{"formula": "SrRuGe", "sg": "P4/nmm, no. 129", "xc": "r2SCAN+rVV10", "remark": "metallic, and in good metals electrons carry most of the heat", "bulk/shear modulus ratio": 1.47, "P-wave velocity VP [km s⁻¹]": 3.98, "S-wave velocity VS [km s⁻¹]": 2.38, "mean sound speed [km s⁻¹]": 2.63, "θ_Debye [K]": 276, "minimum lattice thermal conductivity κ_min [W m⁻¹ K⁻¹]": 0.60}
{"formula": "Zr2CoAl3", "sg": "P63/mmc, no. 194", "xc": "r2SCAN", "volume per atom [A^3/atom]": 16.6}
{"formula": "FrICl2", "sg": "R-3m, no. 166", "xc": "r2SCAN+rVV10", "E_form [eV atom⁻¹]": -1.36}
{"formula": "VMn6Ge", "sg": "P4/mmm", "xc": "r2SCAN", "principal EFG component Vzz at the V site [×10²¹ V/m²]": -0.23, "V quadrupolar asymmetry parameter ηQ": 0.00, "absolute value of the nuclear quadrupole coupling constant of vanadium [MHz]": 0.295, "V NQR frequency ν_NQR (highest line) [MHz]": 0.063, "principal EFG component Vzz at the Ge site [×10²¹ V/m²]": 0.62, "Ge quadrupolar asymmetry parameter ηQ": 0.00}